Calculated properties

Q: What does WC give for a (001)-oriented slab of MgO (about 10 Å thick, with nickel in place of the outermost magnesium)?
A: The net spin moment is 0.35 μ_B/atom.

Task: estimate the DFT-PBEsol result for rock salt GdN.
Answer: net spin moment 3.50 μ_B/atom
Measurements on it find a saturation moment per atom of 3.3 μB (0 K).

Task: estimate the DFT-PBE result for a (110)-oriented slab of NiFe (slab thickness ca. 9 Å, Miller indices {100} in the underlying cubic lattice, Ru substitution at the outermost Fe positions).
Answer: net spin moment 1.45 μ_B/atom

Q: What does rVV10 give for a two-dimensional crystal of 1T-FeI2 (1L nanosheet)?
A: The net spin moment is 1.33 μ_B/atom.